DFT results

crystal	symmetry	system	theory	remark	result
TaNbN2	Imm2, no. 44	-1% biaxial strain parallel to (001)	DFT (PBEsol)	without LO-TO splitting	top optical phonon 601 cm-1
In3Al3P2As4	P3m1	-0.75% biaxial strain in the (0001) plane	hybrid DFT (HSE06)	-	strain normal to the (0001) plane 0.397 %